{"compound": "BiK₂SbTe₄", "space_group": "C2/m", "method": "DFT-PBEsol", "mean bond length between the K site and its 6 nearest neighbours [Å]": 3.500}